DFT results

the RPA on a reaction (on r2SCAN's orbitals) run on Al2CoZr6 in P-62m, hexagonal finished: RPA-calculated energy liberated on incorporation of H2 = 1.43 eV per molecule
the RPA on a reaction (on r2SCAN's orbitals) run on Sc4NiAg3 in P4/mmm finished: RPA-calculated energy liberated on incorporation of H2 = 1.99 eV per molecule